Relaxed structures from a DFT study of SiH3SiH2 adsorbed on Si-terminated TaSi2(10-12) precovered with 7.9 CH3 per nm²

They can include metastable forms and reference structures, such as a clean host or a free molecule. Learned potentials proposed many of the starting structures, and made any amorphous part.

A slab (C12H41Si62Ta27), relaxed in rev-vdW-DF2 with the first 45 atoms held:
142
Lattice="14.3049 0 0 -4.6427 10.6756 0 0 0 25" pbc="T T F"
Si 10.787 1.638 6
Si 6.519 2.264 6.038
Si -0.298 5.197 6
Si 9.74 5.822 6.038
Si 2.923 8.755 6
Si -1.344 9.381 6.038
Si 13.721 0.529 6.488
Si 2.636 4.087 6.488
Si 5.857 7.646 6.488
Ta 8.317 0.564 6.88
Si 4.068 1.101 6.86
Ta 11.538 4.123 6.88
Si 7.289 4.66 6.86
Ta 0.454 7.681 6.88
Si 10.509 8.218 6.86
Ta 0.257 3.004 7.31
Ta 3.478 6.563 7.31
Ta 6.698 10.121 7.31
Ta 1.67 0.107 7.74
Ta 4.891 3.665 7.74
Ta 8.112 7.224 7.74
Si 9.069 3.049 7.759
Si -2.015 6.607 7.759
Si 1.205 10.166 7.759
Si 12.182 1.921 8.132
Si 1.098 5.48 8.132
Si 4.319 9.038 8.132
Si 6.761 2.045 8.581
Si 2.493 2.671 8.62
Si 9.981 5.604 8.581
Si 5.714 6.229 8.62
Si -1.103 9.162 8.581
Si 8.935 9.788 8.62
Si 9.695 0.936 9.069
Si -1.389 4.494 9.069
Si 1.831 8.053 9.069
Si 0.042 1.508 9.442
Si 3.263 5.067 9.442
Si 6.483 8.625 9.442
Ta 4.291 0.971 9.461
Ta 7.512 4.53 9.461
Ta 10.733 8.088 9.461
Ta 10.536 3.411 9.891
Ta -0.548 6.97 9.891
Ta 2.672 10.528 9.891
Ta 11.961 0.534 10.281
Si 5.045 3.464 10.318
Ta 0.857 4.064 10.257
Si 8.235 6.989 10.302
Si -2.8 10.566 10.309
Ta 4.094 7.663 10.393
Si 8.199 2.309 10.701
Si 11.393 5.859 10.692
Si 0.267 9.436 10.668
Si 12.774 3.093 11.132
Si 4.952 10.233 11.092
Si 2.691 2.446 11.224
Si 1.733 6.659 11.178
Si 5.893 6.046 11.282
Si 9.139 9.589 11.257
Si 5.689 1.344 11.749
Si -2.213 8.488 11.814
Ta 0.272 1.419 11.935
Si 8.87 4.91 11.862
Ta 3.427 4.907 12.039
Ta 6.761 8.556 11.971
Si 2.388 9.061 12.075
Si 10.358 1.96 12.217
Si -0.731 5.478 12.259
Ta 9.755 7.342 12.294
Ta 3.327 0.234 12.386
Ta 6.515 3.767 12.381
Si 12.259 0.466 12.829
Ta 8.015 0.791 12.779
Si 1.037 3.774 12.823
Ta 0.083 7.984 12.779
Ta 11.192 4.425 12.897
Si 4.153 2.671 13.186
Si 4.437 8.588 13.248
Si 7.397 6.364 13.341
Si -3.735 9.926 13.25
Si 13.09 2.776 13.726
Si 1.471 5.945 13.695
Si -2.335 6.815 13.667
Si 0.92 10.226 13.726
Si 8.76 3.178 13.755
H 3.634 5.658 13.771
Si 5.633 10.559 13.965
Si 5.184 4.962 14.2
H 2.941 0.629 14.441
H 5.608 6.446 14.36
C 3.35 1.686 14.638
H 7.685 0.869 14.812
C 6.576 0.625 14.962
H 2.451 2.231 14.965
H -0.071 7.904 14.978
C 3.923 8.132 15.049
H 6.107 1.606 15.109
H 3.282 7.249 15.119
C 0.487 8.857 15.135
C 9.94 9.711 15.061
H 8.983 10.243 15.139
C 11.313 4.394 15.212
H 9.087 6.403 15.221
C 7.987 6.473 15.173
H 9.777 8.674 15.371
H 4.032 1.546 15.486
H 0.193 1.743 15.508
C -0.685 2.401 15.53
C -2.302 7.361 15.51
H 7.695 7.47 15.539
H 3.386 8.986 15.484
H 11.119 3.404 15.646
H -2.042 4.738 15.642
H 10.534 5.063 15.605
C 1.371 5.555 15.577
H -2.16 8.442 15.604
C 8.59 3.171 15.671
H 4.821 7.946 15.655
H 1.374 8.579 15.713
H 1.903 4.624 15.825
H 0.305 5.411 15.815
H 7.568 5.709 15.841
H -0.191 9.461 15.759
H -3.658 10.174 15.769
C 5.996 10.508 15.841
H 6.636 0.096 15.925
H 7.534 3 15.913
H -1.483 6.859 16.048
H 11.066 7.083 16.012
H 11.077 0.794 16.15
H 12.829 1.91 16.116
H 9.179 2.337 16.085
H -0.412 3.328 16.054
H 6.712 9.711 16.094
H 8.916 4.087 16.171
H 1.75 6.36 16.223
H 5.078 10.351 16.425
Si 4.755 4.616 16.508
H 3.9 3.433 16.839
H 6.074 4.393 17.181
H 4.134 5.812 17.157

A slab (C12H41Si62Ta27), relaxed in rev-vdW-DF2 with the first 45 atoms held:
142
Lattice="14.3049 0 0 -4.6427 10.6756 0 0 0 25" pbc="T T F"
Si 10.787 1.638 6
Si 6.519 2.264 6.038
Si -0.298 5.197 6
Si 9.74 5.822 6.038
Si 2.923 8.755 6
Si -1.344 9.381 6.038
Si 13.721 0.529 6.488
Si 2.636 4.087 6.488
Si 5.857 7.646 6.488
Ta 8.317 0.564 6.88
Si 4.068 1.101 6.86
Ta 11.538 4.123 6.88
Si 7.289 4.66 6.86
Ta 0.454 7.681 6.88
Si 10.509 8.218 6.86
Ta 0.257 3.004 7.31
Ta 3.478 6.563 7.31
Ta 6.698 10.121 7.31
Ta 1.67 0.107 7.74
Ta 4.891 3.665 7.74
Ta 8.112 7.224 7.74
Si 9.069 3.049 7.759
Si -2.015 6.607 7.759
Si 1.205 10.166 7.759
Si 12.182 1.921 8.132
Si 1.098 5.48 8.132
Si 4.319 9.038 8.132
Si 6.761 2.045 8.581
Si 2.493 2.671 8.62
Si 9.981 5.604 8.581
Si 5.714 6.229 8.62
Si -1.103 9.162 8.581
Si 8.935 9.788 8.62
Si 9.695 0.936 9.069
Si -1.389 4.494 9.069
Si 1.831 8.053 9.069
Si 0.042 1.508 9.442
Si 3.263 5.067 9.442
Si 6.483 8.625 9.442
Ta 4.291 0.971 9.461
Ta 7.512 4.53 9.461
Ta 10.733 8.088 9.461
Ta 10.536 3.411 9.891
Ta -0.548 6.97 9.891
Ta 2.672 10.528 9.891
Ta 11.962 0.516 10.293
Si 5.064 3.493 10.332
Ta 0.848 4.069 10.274
Si 8.23 7.009 10.346
Si -2.819 10.577 10.301
Ta 4.097 7.644 10.409
Si 8.21 2.288 10.72
Si 11.398 5.86 10.714
Si 0.265 9.446 10.656
Si 12.752 3.086 11.138
Si 4.955 10.205 11.091
Si 2.698 2.464 11.234
Si 1.717 6.653 11.186
Si 9.21 9.615 11.205
Si 5.939 6.029 11.32
Si 8.954 4.894 11.508
Si -2.251 8.501 11.727
Si 5.696 1.346 11.754
Ta 0.263 1.434 11.953
Ta 3.436 4.908 12.05
Ta 6.808 8.586 12.023
Si 2.38 9.003 12.014
Si 10.311 2.012 12.188
Si -0.762 5.461 12.229
Ta 3.314 0.243 12.36
Ta 6.593 3.735 12.445
Ta 9.668 7.366 12.412
Ta 0.015 7.976 12.749
Ta 8.014 0.735 12.798
Si 12.176 0.61 12.851
Si 1.06 3.79 12.852
Ta 11.101 4.515 13
Si 4.198 2.685 13.202
Si 4.377 8.496 13.242
Si -3.654 9.968 13.301
Si 0.973 10.245 13.519
Si -2.334 6.901 13.563
Si -1.229 2.844 13.729
Si 1.446 6.002 13.72
Si 8.434 5.221 13.848
H 3.741 5.596 13.805
C 8.05 8.256 13.943
Si 8.867 2.908 14.021
Si 5.625 10.421 13.952
Si 5.322 5.095 14.169
H 9.028 7.761 14.296
H 3.026 0.621 14.428
H 5.685 6.553 14.365
H 8.152 9.232 14.427
H 7.299 7.69 14.507
C 3.4 1.684 14.641
H -0.251 8.008 14.837
H 7.67 0.531 14.886
C 6.559 0.3 15.014
H 2.492 2.204 14.981
C -1.345 7.693 14.999
C 3.649 8.065 14.98
H 2.571 8.274 14.977
C -3.91 9.882 15.225
C 11.488 4.711 15.296
H 3.799 7.026 15.288
H 6.121 1.236 15.383
H -1.825 8.594 15.389
H 4.089 1.538 15.482
H 0.086 1.766 15.542
C -0.765 2.457 15.547
H 9.438 10.342 15.502
H -1.792 4.981 15.585
C 1.419 5.625 15.603
H 10.408 8.861 15.627
H 10.823 5.468 15.741
C 8.167 5.752 15.697
H 4.13 8.696 15.739
H -3.121 10.466 15.726
H 11.274 3.766 15.808
H 7.254 6.342 15.847
H -1.241 6.95 15.802
H 1.952 10.228 15.821
C 6.076 10.15 15.805
C 9.148 2.531 15.884
H 2.058 4.768 15.855
H 0.385 5.369 15.88
H 10.025 1.879 15.989
H 6.377 9.107 15.984
H 11.563 0.118 16.097
H 12.708 1.999 16.103
H -0.466 3.367 16.085
H 9.015 6.347 16.068
H 1.727 6.492 16.206
H 8.281 2.006 16.311
H 8.08 4.85 16.314
Si 4.973 4.404 16.423
H 9.338 3.425 16.486
H 5.231 10.382 16.468
H 3.686 3.705 16.727
H 6.056 3.437 16.801
H 5.074 5.569 17.364

A slab (C12H41Si62Ta27), relaxed in rev-vdW-DF2 with the first 45 atoms held:
142
Lattice="14.3049 0 0 -4.6427 10.6756 0 0 0 25" pbc="T T F"
Si 10.787 1.638 6
Si 6.519 2.264 6.038
Si -0.298 5.197 6
Si 9.74 5.822 6.038
Si 2.923 8.755 6
Si -1.344 9.381 6.038
Si 13.721 0.529 6.488
Si 2.636 4.087 6.488
Si 5.857 7.646 6.488
Ta 8.317 0.564 6.88
Si 4.068 1.101 6.86
Ta 11.538 4.123 6.88
Si 7.289 4.66 6.86
Ta 0.454 7.681 6.88
Si 10.509 8.218 6.86
Ta 0.257 3.004 7.31
Ta 3.478 6.563 7.31
Ta 6.698 10.121 7.31
Ta 1.67 0.107 7.74
Ta 4.891 3.665 7.74
Ta 8.112 7.224 7.74
Si 9.069 3.049 7.759
Si -2.015 6.607 7.759
Si 1.205 10.166 7.759
Si 12.182 1.921 8.132
Si 1.098 5.48 8.132
Si 4.319 9.038 8.132
Si 6.761 2.045 8.581
Si 2.493 2.671 8.62
Si 9.981 5.604 8.581
Si 5.714 6.229 8.62
Si -1.103 9.162 8.581
Si 8.935 9.788 8.62
Si 9.695 0.936 9.069
Si -1.389 4.494 9.069
Si 1.831 8.053 9.069
Si 0.042 1.508 9.442
Si 3.263 5.067 9.442
Si 6.483 8.625 9.442
Ta 4.291 0.971 9.461
Ta 7.512 4.53 9.461
Ta 10.733 8.088 9.461
Ta 10.536 3.411 9.891
Ta -0.548 6.97 9.891
Ta 2.672 10.528 9.891
Ta 11.963 0.529 10.283
Si 5.039 3.474 10.306
Ta 0.856 4.067 10.257
Si 8.24 6.995 10.312
Si -2.811 10.553 10.307
Ta 4.09 7.67 10.39
Si 8.205 2.302 10.693
Si 11.4 5.868 10.707
Si 0.263 9.426 10.681
Si 12.775 3.093 11.134
Si 4.941 10.242 11.09
Si 2.691 2.455 11.222
Si 5.886 6.033 11.219
Si 1.728 6.676 11.213
Si 9.13 9.567 11.28
Si 5.682 1.359 11.726
Si 8.888 4.891 11.809
Ta 0.272 1.41 11.938
Si -2.224 8.464 11.858
Ta 3.446 4.913 12.042
Ta 6.729 8.553 11.95
Si 2.406 9.028 12.079
Si 10.357 1.957 12.213
Si -0.733 5.494 12.294
Ta 9.744 7.311 12.349
Ta 3.304 0.242 12.372
Ta 6.531 3.762 12.363
Si 12.256 0.47 12.833
Ta 8.004 0.794 12.782
Si 1.043 3.761 12.812
Ta 11.188 4.413 12.901
Ta 0.089 8.026 12.898
Si 4.154 2.683 13.191
Si 7.347 6.323 13.244
Si 4.437 8.597 13.269
Si -3.746 9.914 13.291
Si 0.978 10.354 13.499
Si -1.204 2.788 13.73
Si 1.481 5.908 13.72
Si -2.346 6.814 13.735
Si 8.754 3.172 13.761
H 3.746 5.671 13.769
Si 5.623 10.575 13.966
Si 5.257 4.967 14.191
H 5.764 6.459 14.331
H 3.005 0.631 14.476
H 9.353 7.155 14.587
C 3.361 1.705 14.655
C 8.361 6.68 14.829
H 7.638 0.741 14.87
C 6.536 0.455 14.982
H 2.444 2.227 14.967
H 3.359 7.189 15.139
C 3.975 8.09 15.068
C -4.271 9.896 15.145
C 11.263 4.344 15.213
C 0.377 8.231 15.206
H 9.05 10.379 15.212
H 6.059 1.381 15.32
H 7.821 7.448 15.405
H 4.045 1.603 15.507
H 0.246 1.865 15.543
C -0.688 2.439 15.542
H 8.603 5.82 15.463
H 1.415 8.393 15.525
H 3.425 8.915 15.539
H 11.068 3.345 15.627
H 10.48 5.006 15.606
C 1.525 5.398 15.571
C -2.438 7.289 15.59
H 4.897 7.921 15.645
H 9.96 8.904 15.596
H -0.217 9.074 15.6
C 8.527 3.141 15.675
H 2.099 4.467 15.684
H 12.205 4.685 15.66
H 0.039 7.344 15.746
H -2.202 8.346 15.746
H -3.562 10.491 15.743
H 1.93 10.408 15.811
C 5.991 10.536 15.84
H 7.469 2.923 15.869
H 0.49 5.207 15.893
H 10.872 7.071 15.999
H 12.857 1.869 16.096
H 9.126 2.323 16.106
H -0.519 3.378 16.086
H 6.741 9.768 16.087
H 11.035 0.837 16.15
H 8.793 4.056 16.214
H 1.943 6.16 16.241
H -1.718 6.695 16.167
H 5.083 10.341 16.429
Si 5.079 4.668 16.523
H 4.879 3.243 16.938
H 6.413 5.107 17.046
H 4.04 5.496 17.204

A slab (C12H41Si62Ta27), relaxed in rev-vdW-DF2 with the first 45 atoms held:
142
Lattice="14.3049 0 0 -4.6427 10.6756 0 0 0 25" pbc="T T F"
Si 10.787 1.638 6
Si 6.519 2.264 6.038
Si -0.298 5.197 6
Si 9.74 5.822 6.038
Si 2.923 8.755 6
Si -1.344 9.381 6.038
Si 13.721 0.529 6.488
Si 2.636 4.087 6.488
Si 5.857 7.646 6.488
Ta 8.317 0.564 6.88
Si 4.068 1.101 6.86
Ta 11.538 4.123 6.88
Si 7.289 4.66 6.86
Ta 0.454 7.681 6.88
Si 10.509 8.218 6.86
Ta 0.257 3.004 7.31
Ta 3.478 6.563 7.31
Ta 6.698 10.121 7.31
Ta 1.67 0.107 7.74
Ta 4.891 3.665 7.74
Ta 8.112 7.224 7.74
Si 9.069 3.049 7.759
Si -2.015 6.607 7.759
Si 1.205 10.166 7.759
Si 12.182 1.921 8.132
Si 1.098 5.48 8.132
Si 4.319 9.038 8.132
Si 6.761 2.045 8.581
Si 2.493 2.671 8.62
Si 9.981 5.604 8.581
Si 5.714 6.229 8.62
Si -1.103 9.162 8.581
Si 8.935 9.788 8.62
Si 9.695 0.936 9.069
Si -1.389 4.494 9.069
Si 1.831 8.053 9.069
Si 0.042 1.508 9.442
Si 3.263 5.067 9.442
Si 6.483 8.625 9.442
Ta 4.291 0.971 9.461
Ta 7.512 4.53 9.461
Ta 10.733 8.088 9.461
Ta 10.536 3.411 9.891
Ta -0.548 6.97 9.891
Ta 2.672 10.528 9.891
Ta 4.068 7.623 10.236
Ta 11.962 0.517 10.346
Si 5.061 3.482 10.303
Ta 0.876 4.092 10.314
Si 8.278 7.025 10.316
Si -2.827 10.554 10.294
Si 8.184 2.319 10.685
Si 11.416 5.889 10.667
Si 0.328 9.42 10.685
Si 1.684 6.665 11.142
Si 4.916 10.2 11.129
Si 5.923 6.039 11.239
Si 2.688 2.503 11.284
Si 12.786 3.065 11.25
Si 9.111 9.578 11.379
Si 5.707 1.396 11.715
Si 8.844 4.951 11.766
Si -2.2 8.487 11.844
Ta 3.506 5.004 11.939
Ta 0.326 1.396 11.976
Ta 6.677 8.509 11.954
Si 10.382 1.883 12.18
Si -0.725 5.543 12.162
Si 2.525 9.02 12.234
Ta 3.333 0.261 12.285
Ta 6.541 3.807 12.368
Ta 9.799 7.295 12.38
Ta 11.133 4.475 12.728
Ta 7.971 0.851 12.803
Si 4.31 7.41 12.795
Si 1.158 4.168 12.935
Ta 0.13 8.036 12.897
Si 12.124 0.197 13.112
Si 4.175 2.808 13.239
Si -3.616 9.942 13.304
Si 7.43 6.447 13.387
Si 0.896 10.441 13.544
Si 8.886 3.171 13.573
Si 2.112 6.458 13.749
Si -2.205 6.733 13.717
Si 4.96 9.633 13.681
H 11.765 2.772 14.223
Si -0.047 2.572 14.278
H 6.127 4.223 14.395
H -1.703 4.428 14.382
H 9.601 7.694 14.543
C 6.436 5.298 14.608
C 12.566 3.365 14.712
H 8.192 0.916 14.753
H 5.471 5.779 14.834
C 8.741 7.012 14.763
C 12.089 0.329 15.046
C 3.753 2.739 15.11
C 0.218 8.24 15.211
C -3.498 9.788 15.214
Si 6.66 0.829 15.284
H 2.78 3.215 15.255
H 8.068 7.675 15.334
H 11.133 0.743 15.397
C 9.268 3.466 15.44
H 9.125 6.226 15.421
H 7.53 9.976 15.426
H 12.898 0.916 15.486
H 3.729 1.721 15.523
H 7.028 5.195 15.529
C 4.949 9.122 15.537
H -2.559 10.274 15.526
C 2.477 6.085 15.593
C -2.229 6.513 15.637
H 1.155 8.681 15.582
H -3.497 8.769 15.612
H -0.598 8.897 15.558
H 6.352 2.241 15.659
H 4.499 3.32 15.673
H 9.879 4.349 15.671
H 3.377 5.463 15.69
H 0.121 7.283 15.738
H 5.768 8.417 15.749
H -4.327 10.333 15.681
H 9.817 2.581 15.798
H 12.334 3.401 15.787
H 4.002 8.608 15.756
H -1.388 5.868 15.932
H 8.33 3.534 16.012
H 11.146 6.028 15.965
H 1.522 1.735 16.146
C 0.631 2.361 16.057
H 1.631 5.547 16.05
H 2.623 7.013 16.165
H -2.115 7.455 16.185
H 5.04 9.98 16.219
H 0.858 3.354 16.479
H -0.158 1.924 16.69
Si 2.255 10.544 17.417
H 2.489 9.075 17.485
H 5.62 0.184 18.128
H 8.012 0.56 18.143

A slab (C12H41Si62Ta27), relaxed in rev-vdW-DF2 with the first 45 atoms held:
142
Lattice="14.3049 0 0 -4.6427 10.6756 0 0 0 25" pbc="T T F"
Si 10.787 1.638 6
Si 6.519 2.264 6.038
Si -0.298 5.197 6
Si 9.74 5.822 6.038
Si 2.923 8.755 6
Si -1.344 9.381 6.038
Si 13.721 0.529 6.488
Si 2.636 4.087 6.488
Si 5.857 7.646 6.488
Ta 8.317 0.564 6.88
Si 4.068 1.101 6.86
Ta 11.538 4.123 6.88
Si 7.289 4.66 6.86
Ta 0.454 7.681 6.88
Si 10.509 8.218 6.86
Ta 0.257 3.004 7.31
Ta 3.478 6.563 7.31
Ta 6.698 10.121 7.31
Ta 1.67 0.107 7.74
Ta 4.891 3.665 7.74
Ta 8.112 7.224 7.74
Si 9.069 3.049 7.759
Si -2.015 6.607 7.759
Si 1.205 10.166 7.759
Si 12.182 1.921 8.132
Si 1.098 5.48 8.132
Si 4.319 9.038 8.132
Si 6.761 2.045 8.581
Si 2.493 2.671 8.62
Si 9.981 5.604 8.581
Si 5.714 6.229 8.62
Si -1.103 9.162 8.581
Si 8.935 9.788 8.62
Si 9.695 0.936 9.069
Si -1.389 4.494 9.069
Si 1.831 8.053 9.069
Si 0.042 1.508 9.442
Si 3.263 5.067 9.442
Si 6.483 8.625 9.442
Ta 4.291 0.971 9.461
Ta 7.512 4.53 9.461
Ta 10.733 8.088 9.461
Ta 10.536 3.411 9.891
Ta -0.548 6.97 9.891
Ta 2.672 10.528 9.891
Ta 11.953 0.515 10.277
Si 5.043 3.481 10.313
Ta 0.859 4.061 10.34
Ta 4.091 7.622 10.29
Si -2.792 10.598 10.334
Si 8.242 6.989 10.366
Si 8.204 2.329 10.662
Si 11.394 5.88 10.671
Si 0.316 9.436 10.661
Si 4.944 10.189 11.106
Si 12.768 3.1 11.154
Si 1.696 6.61 11.266
Si 9.154 9.589 11.276
Si 2.704 2.463 11.384
Si 5.969 6.021 11.379
Si 8.853 4.906 11.618
Si 5.603 1.346 11.728
Si -2.202 8.475 11.734
Ta 0.252 1.46 11.964
Ta 3.528 4.947 11.99
Ta 6.762 8.542 12.03
Si 2.533 9.003 12.077
Si 10.348 1.937 12.208
Si -0.696 5.448 12.155
Ta 6.569 3.652 12.427
Ta 3.298 0.173 12.518
Ta 9.848 7.316 12.455
Ta 7.962 0.875 12.711
Si 12.133 0.353 12.846
Ta 11.112 4.468 12.816
Ta 0.075 8.038 12.758
Si 4.447 7.665 12.891
Si 1.136 3.878 13.082
Si -3.782 9.964 13.298
Si 4.231 2.903 13.466
Si 1.066 10.322 13.461
Si -2.146 6.716 13.646
Si 12.7 2.525 13.736
Si 5.247 10.032 13.737
H 5.914 2.955 13.99
Si 8.863 3.225 13.95
H 10.586 7.733 14.073
H 0.773 6.592 14.183
Si 7.689 7.296 14.208
Si 3.25 6.206 14.296
Si 7.087 5.029 14.483
Si 9.499 5.588 14.49
H 11.559 4.524 14.565
H 1.675 8.151 14.714
H 7.679 0.778 14.812
C 1.596 7.056 14.796
C -1.455 10.584 14.831
C 6.656 0.306 14.976
C 0.859 4.068 14.992
H -1.884 9.624 15.144
H 8.828 9.992 15.097
C 9.924 10.031 15.109
H 2.517 0.689 15.216
H -0.107 4.542 15.211
H 4.121 -0.001 15.405
C 3.932 2.811 15.35
H 0.834 3.054 15.413
H 6.095 1.087 15.504
H 1.654 4.623 15.502
C -1.656 7.031 15.48
H 0.565 0.311 15.554
C 12.659 2.255 15.638
H 2.873 2.77 15.621
H -0.974 7.88 15.636
C 5.297 9.778 15.638
H -4.007 9.214 15.74
H 2.245 10.156 15.666
H 9.632 1.696 15.822
H 4.425 1.955 15.822
C 9.107 2.658 15.783
H 4.373 3.725 15.766
H 1.301 6.84 15.834
H 11.733 1.715 15.88
H 6.831 4.696 15.935
H 9.9 5.817 15.919
H -1.168 6.129 15.875
H 5.405 8.72 15.898
H 13.503 1.664 16.013
C 4.025 6.163 16.039
H 5.074 5.847 16.079
H -2.565 7.222 16.07
C 7.802 7.808 16.072
H 4.373 10.155 16.097
H 6.138 10.329 16.085
H 12.629 3.22 16.161
H 7.675 8.881 16.234
H 8.131 2.542 16.277
H 9.693 3.393 16.355
H 3.953 7.178 16.461
H 8.766 7.515 16.509
H 7.012 7.282 16.629
H 3.443 5.497 16.696

A slab (C12H36Si60Ta27), relaxed in rev-vdW-DF2 with the first 45 atoms held:
135
Lattice="14.3049 0 0 -4.6427 10.6756 0 0 0 25" pbc="T T F"
Si 10.787 1.638 6
Si 6.519 2.264 6.038
Si -0.298 5.197 6
Si 9.74 5.822 6.038
Si 2.923 8.755 6
Si -1.344 9.381 6.038
Si 13.721 0.529 6.488
Si 2.636 4.087 6.488
Si 5.857 7.646 6.488
Ta 8.317 0.564 6.88
Si 4.068 1.101 6.86
Ta 11.538 4.123 6.88
Si 7.289 4.66 6.86
Ta 0.454 7.681 6.88
Si 10.509 8.218 6.86
Ta 0.257 3.004 7.31
Ta 3.478 6.563 7.31
Ta 6.698 10.121 7.31
Ta 1.67 0.107 7.74
Ta 4.891 3.665 7.74
Ta 8.112 7.224 7.74
Si 9.069 3.049 7.759
Si -2.015 6.607 7.759
Si 1.205 10.166 7.759
Si 12.182 1.921 8.132
Si 1.098 5.48 8.132
Si 4.319 9.038 8.132
Si 6.761 2.045 8.581
Si 2.493 2.671 8.62
Si 9.981 5.604 8.581
Si 5.714 6.229 8.62
Si -1.103 9.162 8.581
Si 8.935 9.788 8.62
Si 9.695 0.936 9.069
Si -1.389 4.494 9.069
Si 1.831 8.053 9.069
Si 0.042 1.508 9.442
Si 3.263 5.067 9.442
Si 6.483 8.625 9.442
Ta 4.291 0.971 9.461
Ta 7.512 4.53 9.461
Ta 10.733 8.088 9.461
Ta 10.536 3.411 9.891
Ta -0.548 6.97 9.891
Ta 2.672 10.528 9.891
Ta 11.966 0.518 10.292
Si 5.072 3.48 10.311
Ta 0.842 4.069 10.27
Si 8.245 7.026 10.347
Ta 4.083 7.618 10.344
Si -2.808 10.582 10.309
Si 8.201 2.311 10.693
Si 11.41 5.858 10.717
Si 0.308 9.442 10.673
Si 12.744 3.081 11.144
Si 4.946 10.188 11.116
Si 1.701 6.648 11.152
Si 9.236 9.628 11.204
Si 2.69 2.486 11.26
Si 8.966 4.918 11.484
Si 5.931 6.1 11.537
Si -2.223 8.508 11.738
Si 5.659 1.374 11.752
Ta 0.256 1.438 11.966
Ta 3.479 4.964 11.998
Ta 6.838 8.612 12.003
Si 2.514 8.953 12.141
Si 10.289 2.023 12.226
Si -0.739 5.465 12.247
Ta 3.328 0.259 12.366
Ta 6.607 3.744 12.372
Ta 9.695 7.375 12.411
Ta 7.955 0.814 12.754
Ta 0.055 7.965 12.759
Si 12.107 0.577 12.87
Si 1.063 3.813 12.85
Ta 11.082 4.527 13.019
Si 4.574 7.734 13.038
Si 4.198 2.784 13.209
Si -3.638 9.976 13.305
Si 1.02 10.239 13.5
Si -2.301 6.9 13.572
Si 13.037 2.809 13.724
Si 1.601 6.033 13.722
Si 8.39 5.257 13.789
Si 5.414 10.16 13.77
C 8.069 8.266 13.949
Si 8.809 2.951 14.012
H 9.055 7.793 14.303
H 8.155 9.252 14.417
H 3.086 0.701 14.489
H 7.332 7.698 14.524
C 3.437 1.769 14.665
H -0.213 8.001 14.848
H 7.664 0.635 14.862
H 4.339 6.05 14.924
C 4.376 7.145 14.856
C 6.623 0.198 15.022
H 2.529 2.281 15.02
C -1.297 7.659 15.018
C -3.878 9.89 15.23
C 11.402 4.686 15.318
H 3.457 7.56 15.295
H 5.229 7.51 15.445
H 4.162 1.677 15.486
C -0.818 2.436 15.548
H -1.783 8.538 15.45
H 9.469 10.344 15.513
H 6.092 0.972 15.589
H 0.085 1.812 15.556
H -1.9 4.992 15.645
C 1.549 5.624 15.61
C 7.853 5.713 15.595
H 6.829 6.107 15.585
H -3.855 8.868 15.63
H 2.188 10.006 15.669
C 5.769 9.994 15.66
H -3.086 10.478 15.721
H 11.217 3.717 15.801
H 10.685 5.403 15.753
H -1.168 6.886 15.788
C 8.919 2.602 15.899
H 2.333 4.897 15.871
H 0.574 5.187 15.87
H 6.446 9.165 15.905
H 10.898 0.244 16.006
H 9.502 1.693 16.094
H 12.676 1.894 16.06
H -0.613 3.353 16.116
H 8.517 6.439 16.089
H 7.836 4.791 16.185
H 1.69 6.528 16.221
H 4.839 9.866 16.235
H 7.9 2.431 16.281
H 9.367 3.422 16.471
